Calculated properties

1. orthorhombic SrCaAuAl in Amm2: LDA ΔH<sub>f</sub> -0.51 eV per atom
2. hexagonal CaZn<sub>2</sub>Ga<sub>3</sub> in P6/mmm: optB88-vdW (remark: doubtful: it includes the strain energy of another functional's geometry) ΔH<sub>f</sub> -0.20 eV per atom
3. monoclinic Ta<sub>5</sub>NbC<sub>3</sub> in Cm: AM05 (remark: doubtful: it includes the strain energy of another functional's geometry) ΔH<sub>f</sub> -0.63 eV per atom
4. triclinic Sn<sub>3</sub>GeSi<sub>2</sub> in P-1: r²SCAN ΔH<sub>f</sub> 0.11 eV per atom